MnPt8Cu2 (C2/m, #12) by DFT (r2SCAN) => maximum spin moment within an atomic sphere 4.04 μ_B
Rb2SrPaSe4 (P2/m, #10) by r2SCAN+rVV10 => maximum spin moment within an atomic sphere 0.98 μ_B